Simulation summary

| formula | space group | case | theory | remark | result |
|---|---|---|---|---|---|
| intermetallic CoPt3Ni2 | C2/m, no. 12 | - | DFT (PBEsol) | - | average volume per atom 12.9 Å3/atom |
| barium aluminum selenide BaAl4Se7 | Pc, no. 7 | neutral Se self-interstitial, supercell size: 24 atoms, reference: pure elements | LAK | doubtful: it includes the strain energy of another functional's geometry | formation energy 1.73 eV |
| TiSnPt2Se8 | C2/m | neutral Pt-on-Se antisite (site 3 of 4), 24-atom cell | rVV10 | doubtful: it relaxed to a cell whose proportions differ from the given one's by over 8% | DOS within ~0.4 eV of E_F 0.406 states/eV per atom |
| intermetallic MgHfBi | I4/mmm, no. 139 | - | MACE-MPA-0 (machine-learned potential) | - | bulk modulus 59 GPa |
| intermetallic VNi5 | Cmmm, no. 65 | - | r²SCAN+rVV10 | - | DOS within ~0.4 eV of E_F 1.083 states/eV per atom |
| intermetallic Ba2SnBi2 | Cmc21, no. 36 | (1 0 0)-oriented surface, slab thickness = 9.4 Å | HISS | - | calculated band gap 0.82 eV |
| intermetallic Ni4AuIn | F-43m, no. 216 | substitutional Zn impurity at the Au site, 1 out of 4 | HISS | not the ground state; doubtful | DOS within ~0.4 eV of E_F 0.547 states/eV per atom |
| stannite-type CuZn2InS4 | - | (1 0 0)-oriented surface, slab thickness = 13.6 Å | DFT (PBEsol) | - | surface energy per unit area 0.99 J/m² |
| Cd5S2SeTe2 | Cm, no. 8 | (0 1 0)-oriented surface, slab thickness = 4.3 Å | hybrid DFT (HSE06) | - | ionisation energy 6.20 eV |
| intermetallic SrNi2Ga2 | - | slab model of the (101) surface, around 12 Å in thickness, indices relative to the ordered structure's axes | hybrid DFT (HSE06) | - | calculated band gap 0.00 eV |
| TiMo6 | Fmmm | (100) surface, 4.7 Å film | r²SCAN+SOC | - | DOS within ~0.2 eV of E_F 0.911 states/eV per atom |
| MgYSc2O | P4/mmm | neutral O vacancy, 30-atom cell | DFT (PBEsol) | - | DOS within ~0.4 eV of E_F 0.899 states/eV per atom |
| intermetallic Sc3Rh2In3 | P-62m, no. 189 | (10-10)-oriented surface, slab thickness = 19.2 Å | DFT (r2SCAN) | - | average nearest-neighbor distance 2.759 angstrom; film thickness (nucleus to nucleus) 17.87 angstrom; minimum distance between any two atoms 2.546 angstrom |
| mercury arsenide HgAs2 | P-3m1, no. 164 | (11-20)-oriented surface, slab thickness = 9.2 Å | hybrid DFT (HSE06) | doubtful: it includes the strain energy of another functional's geometry | surface energy per unit area 0.01 J/m² |
| ordered Mg2In2.5Ga0.5 | P-1, no. 2 | neutral In vacancy (next to 1 Ga, 4 In and 7 Mg), 30 atoms/cell | r²SCAN+D3(BJ) | - | DOS within ~0.4 eV of E_F 0.369 states/eV per atom |
| MgCd3Hf4Pt6 | Pm | - | DFT (PBEsol) | doubtful: it relaxed to a cell whose proportions differ from the given one's by over 8% | DOS within ~0.4 eV of E_F 0.461 states/eV per atom; ΔH_mix relative to Mg2Hf2Pt3 (R3m) and Cd2Hf2Pt3 (R3m) 6.863 meV atom⁻¹ |